Simulation summary

TlPb4Se5 in I4/mmm by r²SCAN+rVV10 => shear modulus μ 23 GPa, Young's modulus E 60 GPa
Ta3W2Os in Cmmm by r²SCAN => shear modulus μ 121 GPa, Young's modulus E 317 GPa
La6Ir3Te in P21/m by r²SCAN+rVV10 => shear modulus μ 16 GPa, Young's modulus E 44 GPa
Ti2NbPd in P4/mmm by r²SCAN+rVV10 => shear modulus μ 54 GPa, Young's modulus E 146 GPa
BiCuP2Se6 in R-3 by r²SCAN+rVV10 => shear modulus μ 15 GPa, Young's modulus E 38 GPa
Heusler ScNi2Ga by r²SCAN => shear modulus μ 57 GPa, Young's modulus E 151 GPa
PtSbI in Pmmn by r²SCAN+rVV10 => shear modulus μ 19 GPa, Young's modulus E 47 GPa
Li2SrRh in Pmmn by r²SCAN => shear modulus μ 19 GPa, Young's modulus E 47 GPa
LaCrTeO6 in P-31c by r²SCAN+U => shear modulus μ 60 GPa, Young's modulus E 158 GPa
As2TeSe2 in P21/c by r²SCAN => shear modulus μ 10 GPa, Young's modulus E 24 GPa
Sc3VO6 in Ia-3 by r²SCAN+rVV10 => shear modulus μ 86 GPa, Young's modulus E 224 GPa
rubidium pyroselenite in P1 by r²SCAN+rVV10 => shear modulus μ 11 GPa, Young's modulus E 29 GPa
Sc6TeO12 in R-3 by r²SCAN => shear modulus μ 85 GPa, Young's modulus E 220 GPa
Mo7CS16 in Cm by r²SCAN+D4 => shear modulus μ 33 GPa, Young's modulus E 82 GPa
Mn5GeSi2 in Amm2 by r²SCAN+rVV10 => shear modulus μ 83 GPa, Young's modulus E 209 GPa
InSbTe3 in R3m by r²SCAN+rVV10 => shear modulus μ 11 GPa, Young's modulus E 29.3 GPa
Cd3O2S in Cc by r²SCAN+rVV10 => shear modulus μ 14 GPa, Young's modulus E 40 GPa
Co2GaGe2 in P-3m1 by GGA-PBEsol => shear modulus μ 65 GPa, Young's modulus E 172 GPa
fcc gold by r²SCAN => shear modulus μ 19 GPa, Young's modulus E 53 GPa; vs expt.: shear modulus = 28 GPa (hard), Young's modulus = 78 GPa (isotropic)
WTeSe in C2/m by r²SCAN+rVV10 => shear modulus μ 25 GPa, Young's modulus E 63 GPa
Ca24Hf3NbO32 in P4/mmm by r²SCAN => shear modulus μ 73 GPa, Young's modulus E 180 GPa
InB3O6 in R3 by r²SCAN => shear modulus μ 66 GPa, Young's modulus E 170 GPa
HfCuGe in Pnma by r²SCAN => shear modulus μ 78 GPa, Young's modulus E 199 GPa
Sc3Cu4Si4 in Immm by r²SCAN => shear modulus μ 90 GPa, Young's modulus E 218 GPa